{"formula": "rock-salt MgO", "case": "(001) film at -2% biaxial strain, space group I4/mmm, pseudocubic axes a ≤ b", "xc": "PBEsol on r2SCAN+rVV10 geometries", "remark": "not checked against measurements", "avg. Mg Born effective charge (BEC, aa component) [e]": 1.94, "mean Born effective charge Z*bb of Mg [e]": 1.94, "average dynamical effective charge of magnesium in the c direction [e]": 1.97, "avg. O Born effective charge (BEC, aa component) [e]": -1.94, "mean Born effective charge Z*bb of O [e]": -1.94, "average dynamical effective charge of oxygen in the c direction [e]": -1.97}